Simulation summary

| compound | case | functional | remark | shortest bond length Mo-Mo [Å] | longest bond length Mo-Mo [Å] | bond length Mo-N (to the adsorbate) [Å] |
|---|---|---|---|---|---|---|
| bare Mo(110) slab | surface Mo atom (bonded to 10 Mo, and to N of the adsorbate; 0.1 Å above the adsorbate-free surface's top heavy atom; one of 2 alike) beside the adsorbed product of the step SiH3(NiPr2) → SiH3* + NiPr2*, adsorbate coverage of 0.89 per nm² | r2SCAN+rVV10 | the product may have lower forms | 2.65 | 3.20 | 2.22 |